DFT results

crystal	system	theory	remark	result
CH₃NC(CH₃)NCH* → CH₃NC(CH₃)NC* + H* on Ir(111)	-	harmonic transition-state theory on rev-vdW-DF2	this method missed its lab check on barriers	log10(kf/s⁻¹) at 200 °C 5.5; log10(kf/s⁻¹) at 300 °C 6.8; log10(kf/s⁻¹) at 400 °C 7.8; common logarithm of the rate constant of the back reaction in s⁻¹ per site, at 300 °C and unit coverages 4.9
isolated Mo atom adsorbed at the B-type ledge of Au(111) (triangular microfacet geometry)	-	r²SCAN+rVV10	this method missed its lab check on metal adatoms; the adatom is metastable, as it's lower once it enters or rearranges the surface	E_ads at the step foot (vs. free atom, negative = bound) -3.439 eV
gaseous AgO⁺	triplet, cation of: silver monoxide	ωB97X-D3(BJ)	-	Hirshfeld charge on Ag 0.82 e; Hirshfeld charge on O 0.18 e; Hirshfeld atomic spin population of silver 0.03; Hirshfeld atomic spin population of oxygen 1.97
In-Ga-O in the amorphous phase (In:Ga at. ratio 1:5)	hydroxyl's H at interstitial H (charge +1)	DFT (r2SCAN)	such values missed their lab check, which had only other elements; a learned potential made the glass; some sites include a lasting rearrangement of the glass	magnitude of the ²H NQCC C_Q, 8-site average 0.243 MHz; lowest absolute value of C_Q(²H) across 8 sites 0.197 MHz; upper end of the range of ²H C_Q magnitudes at 8 sites 0.291 MHz; site-to-site variation in the absolute ²H quadrupole coupling constant C_Q (1σ, 8 sites) 0.033 MHz; size of the quadrupole coupling C_Q of ²H (mean over the 4 sites where its O is bonded to 2 Ga) 0.240 MHz; ²H C_Q magnitude (mean of the 3 sites on O bonded to 1 In and 1 Ga) 0.242 MHz